- SrAg₂Al (Cmcm): PET-OMat-S (machine-learned potential) formation energy -0.24 eV/atom
- ordered Mg₀.₇₅Zn₀.₂₅Se₀.₂₅S₀.₂₅Te₀.₅ (Pmm2), m/n superlattice, m = 1, n = 1: GGA-PBEsol hole conductivity effective mass (directional harmonic mean) 0.567 mₑ
- GeHfO₃ (R3m): GGA-PBEsol electron effective mass 0.62 mₑ
- Ca₂MgH₆ (P3̄m1): PET-OMat-S (machine-learned potential) G_VRH 37.77 GPa, E_VRH 90.76 GPa, elastic stiffness c11 97.23 GPa, elastic stiffness c12 18.58 GPa, elastic stiffness c13 32.64 GPa, elastic stiffness c33 94.58 GPa
- In₄Bi (P3̄m1): GGA-PBEsol (remark: doubtful: differences from other cells or methods may come from unequal k-meshes, smearings or other settings) average volume per atom 26.9 Å³ per atom
- Ta₃W₃Au₂ (R32), m/n superlattice, m = 1, n = 1: HSE average volume per atom 16.8 Å³ per atom
- SrCaGe2N2 (P4mm), 1 + 1 superlattice: MACE-MPA-0 (machine-learned potential) average volume per atom 17.6 Å³ per atom
- 1T-niobium disulphide (P3̄m1): PBEsol+DMFT computed E_gap 0.00 eV; vs experiment: NbS2 (phase not stated): band gap = 0 eV (a metal, no gap)
- Ba₂Ag₂In (Immm): PET-MAD-S 1.6 (machine-learned potential) formation energy -0.40 eV/atom
- Y₄PdPtAl₂ (Pmm2), m/n superlattice, m = 2, n = 2: r²SCAN formation energy -0.80 eV/atom
- Hf3Zr3FeSe2 (P-62m), 1 + 1 superlattice: r2SCAN+rVV10 formation energy -0.71 eV/atom
- ordered TaTeSe₁.₅S₁.₅ (C2), m/n superlattice, m = 2, n = 2: PET-MAD-S 1.6 (machine-learned potential) bulk modulus B 31 GPa
- Sr₂AgMg (P2₁/m): v2-sregTM N(E) within ~0.4 eV of EF 0.818 states/eV per atom
- LiIr₂Si (Fm3̄m): LDA N(E) within ~0.4 eV of EF 0.310 states/eV per atom, G_VRH 142.1 GPa, E_VRH 361.5 GPa, elastic stiffness c11 484.0 GPa, elastic stiffness c12 155.1 GPa, elastic stiffness c44 128.8 GPa
- TiRh₂Si (I4/mmm): GGA-PBEsol formation energy -0.95 eV/atom
- NiPtO₄ (P3̄m1), m/n superlattice, m = 3, n = 3: r2SCAN+rVV10 formation energy -0.66 eV/atom
- SrCdSb₂ (P4/nmm): r²SCAN volumetric mass density 6.152 g/cc, mean NN distance 3.131 Å, a 4.493 Å, lattice parameter c 11.86 Å, average distance between Sr and its 12 nearest neighbours 3.642 Å
- PtAuAg₂ (R3̄m), m/n superlattice, m = 2, n = 2: EAM (force field) average volume per atom 16.0 Å³ per atom
- ordered Hg₀.₇₅Zn₀.₂₅Se₀.₅Te₀.₅ (P3m1): Stillinger-Weber (force field) average volume per atom 29.5 Å³ per atom
- Ba₃STeSe (P2/m), m/n superlattice, m = 1, n = 1: PET-OMAD-S (machine-learned potential) G_VRH 20.06 GPa, E_VRH 51.05 GPa, ν_VRH 0.273, longitudinal sound speed in the polycrystalline material 3.595 km s⁻¹, polycrystalline transverse sound velocity 2.010 km s⁻¹, θD from elastic constants 201.2 K
- LaZr₂Si (Cmcm): BEEF-vdW computed E_gap 0.00 eV
- NiGe2 (Fm-3m): rSCAN N(E) within ~0.4 eV of EF 0.347 states/eV per atom
- CdTi₂C (R3̄m): GGA-PBEsol computed E_gap 0.00 eV
- Ca4CdSnPb (R-3m), 2 + 2 superlattice: GGA-PBEsol formation energy -0.57 eV/atom
- MnNiSeS (Pmm2), m/n superlattice, m = 3, n = 3: r2SCAN+rVV10 reflectance R at λ = 589 nm 39.45 %, refractive index at a wavelength of 589 nm 2.503, imaginary part of the refractive index at 589 nm 2.065, refractive index at a wavelength of 193 nm 1.710, imaginary part of the refractive index at 193 nm 1.391
- CsBaSb (P63/mmc): vdW-DF-C09 average volume per atom 39.9 Å³ per atom
- Hf2Ru (P4/mmm): r²SCAN formation energy -0.56 eV/atom
- TlAgS (P4/nmm): PET-OMat-S (machine-learned potential) elastic stiffness c44 3.30 GPa, maximum zone-centre phonon frequency ω_max of the modelled cell 219.7 cm-1, ν_VRH 0.377
- Zr₃Ta₃Ir₂ (R32): HSE03 N(E) within ~0.4 eV of EF 0.644 states/eV per atom
- PdNiSi (P4/nmm): HSE N(E) within ~0.4 eV of EF 0.115 states/eV per atom
- Co2Ni2SnSi (Pmc21), 1 + 1 superlattice: MACE-MPA-0 (machine-learned potential) average volume per atom 12.3 Å³ per atom
- CuAgIn₂Te₄ (Pm), m/n superlattice, m = 1, n = 1: PET-OMat-S (machine-learned potential) bulk modulus B 38 GPa